First-principles data

Crystal	Space group	Case	Method	Remark	E_form [eV]
triclinic LaMg10Pd2	P-1	neutral Pd vacancy (V_{Pd}), 26-atom supercell, referenced to the pure elements	PET-OMAD-S (machine-learned potential)	-	2.27
InGaSTe	Pm	neutral Ga-on-In antisite (next to 1 In and 3 S), 32-atom cell, from the pure elements	DFT (LDA)	doubtful: it includes the strain energy of another functional's geometry	0.00
hexagonal AlGa2N2P	P63mc	neutral Al vacancy (V_{Al}), 36-atom supercell, referenced to the pure elements	DFT (r2SCAN)	-	5.15
hexagonal AlCu2Ti	P63/mmc	neutral Cu vacancy (V_{Cu}), 32-atom supercell, referenced to the pure elements	rev-vdW-DF2	doubtful: it includes the strain energy of another functional's geometry	1.32
rhombohedral gold (Au)	R-3m	neutral interstitial O atom (O_{i}), 27-atom supercell, referenced to the pure elements	DFT (r2SCAN)	doubtful: it includes the strain energy of another functional's geometry	1.57
orthorhombic Al4Co2CuNi	Amm2	neutral Al vacancy (V_{Al}) (site 2 of 2), 32-atom supercell, referenced to the pure elements	MACE-MPA-0 (machine-learned potential)	-	2.40
tetragonal lithium hydroxide (LiOH)	P4/nmm	neutral O vacancy (V_{O}), 24-atom supercell, referenced to the pure elements	r2SCAN+D3(BJ)	-	4.40
tetragonal CaMgSr14	P4/mmm	neutral Sr vacancy (V_{Sr}) (site 4 of 5), 32-atom supercell, referenced to the pure elements	hybrid DFT (HSE06)	doubtful: it includes the strain energy of another functional's geometry	1.11